Calculated properties

Compound, Space group, Theory, Result
RbCuThSe3, Cmcm, r2SCAN+rVV10, mean Bader charge on rubidium atoms 0.81 e; mean Bader charge on copper atoms 0.31 e; mean Bader charge on thorium atoms 2.21 e; mean Bader charge on selenium atoms -1.11 e
ZrErSb, "I4/mmm, No. 139", r²SCAN, density of states at the Fermi level 0.94 per eV per atom